Calculated properties

Compound  Space group  System  Theory  Remark  Result
Au3Cu  Pm-3m  Ga substituting for Cu, 12.5% Ga  BLYP  -  density of states within about 0.4 eV of the Fermi level 0.297 states/eV per atom
Ge₄SeTe₂S  Cm  -  DFT (LDA)  doubtful: it includes the strain energy of another functional's geometry  energy of formation -0.18 eV/atom
Y2AgGa9  P4/mmm  neutral Ga vacancy (site 1 of 4), 24-atom cell  DFT (LDA)  -  density of states within about 0.4 eV of the Fermi level 0.377 states/eV per atom
triclinic CaSi₂O₅  -  point defect Fe_Si (site 5 of 5), 1-in-8 replacement  r2SCAN+rVV10  -  net spin moment of the cell 4 μB; largest spin moment on one atom 3.129 μB